Task: estimate the r2SCAN result for a Te dopant on a S site in SnS₂ (Fd-3m) (1 in 32).
Answer: lattice parameter a 10.49 angstrom, average nearest-neighbor distance at the 3-coordinate dopant site 2.861 angstrom and atomic volume change ΔΩ/Ω_0 1.439 %

Task: estimate the PBEsol result for an In dopant on an Au site (site 1 of 3) in Ba₂Au₄Sn₃Sb (C222) (1 in 12).
Answer: lattice parameter a 6.775 angstrom, unit-cell edge length b 6.794 angstrom, c lattice constant 11.27 angstrom, average nearest-neighbor distance at the 4-coordinate dopant site 2.909 angstrom and atomic volume change ΔΩ/Ω_0 0.832 %

Task: estimate the r2SCAN result for BaFeRhP2 (I-4m2).
Answer: lattice parameter a 3.875 angstrom and c lattice constant 12.59 angstrom

Task: estimate the r2SCAN result for a N dopant on a C site (site 1 of 3) in Zr₄NbC₅ (R-3m) (20% N).
Answer: lattice parameter a 3.284 angstrom, c lattice constant 40.12 angstrom, average nearest-neighbor distance at the 6-coordinate dopant site 2.342 angstrom and atomic volume change ΔΩ/Ω_0 -1.426 %

Task: estimate the r2SCAN result for ScAg₈Zn₄ (C2/m).
Answer: lattice parameter a 10.57 angstrom, unit-cell edge length b 9.232 angstrom and c lattice constant 5.140 angstrom

Task: estimate the r2SCAN result for TiNbMo5 (Fmm2).
Answer: lattice parameter a 3.166 angstrom, unit-cell edge length b 4.530 angstrom, c lattice constant 31.35 angstrom, theoretical density 9.168 g/cm³, nearest-neighbor distance averaged over all atoms 2.708 angstrom and minimum nearest-neighbour distance 2.689 angstrom

Q: What does HSE06 give for a Ba dopant on a Rb site in RbTlS (R3m) (1 in 12)?
A: The lattice parameter a is 4.493 angstrom, the c lattice constant is 18.60 angstrom, the average nearest-neighbor distance at the 3-coordinate dopant site is 2.987 angstrom and the atomic volume change ΔΩ/Ω_0 is 2.601 %.

Q: What does PBEsol give for a Pb dopant on an Al site (next to 2 N) in Ga₃Al₂N₂As₃ (Cm) (1 in 8)?
A: The lattice parameter a is 19.04 angstrom, the unit-cell edge length b is 3.684 angstrom, the c lattice constant is 5.224 angstrom, the average nearest-neighbor distance at the 2-coordinate dopant site is 2.570 angstrom and the atomic volume change ΔΩ/Ω_0 is 2.766 %.

Task: estimate the r2SCAN+D3(BJ) result for PtSnTa₂Se₈ (P3m1).
Answer: lattice parameter a 3.635 angstrom and c lattice constant 24.31 angstrom

Q: What does r2SCAN give for TiO₂ (Pnma)?
A: The lattice parameter a is 5.900 angstrom, the unit-cell edge length b is 3.734 angstrom, the c lattice constant is 9.049 angstrom, the theoretical density is 2.662 g/cm³, the nearest-neighbor distance averaged over all atoms is 1.831 angstrom and the minimum nearest-neighbour distance is 1.776 angstrom.
When TiO2 (rutile, P42/mnm) is measured, the density is 4.24 g/cm³ (specific gravity of mineral).

Task: estimate the r2SCAN result for Pt substituting for Pd in LaPdGa (P-6m2) (5.56% Pt).
Answer: lattice parameter a 4.469 angstrom, c lattice constant 3.994 angstrom, average nearest-neighbor distance at the 3-coordinate dopant site 2.578 angstrom and atomic volume change ΔΩ/Ω_0 0.053 %

Task: estimate the r2SCAN result for a Cu dopant on a Pd site in ZrPdIn₅ (P4/mmm) (1 in 4).
Answer: lattice parameter a 4.622 angstrom, c lattice constant 7.242 angstrom, average nearest-neighbor distance at the 8-coordinate dopant site 2.729 angstrom and atomic volume change ΔΩ/Ω_0 -0.303 %